Simulation summary

formula, system, method, remark, peak electron-impact TICS [Å²], electron energy at the peak of the ionisation cross section [eV]
gaseous CCl2BrI, name: bromodichloroiodomethane, binary-encounter-Bethe (BEB) theory on Hartree-Fock orbitals with an ωB97M-V threshold, not checked against measurements, 16.3, 66
gaseous GeHMe, name: hydrido(methyl)germanium, binary-encounter-Bethe (BEB) theory on Hartree-Fock orbitals with an ωB97M-V threshold, not checked against measurements, 7.50, 59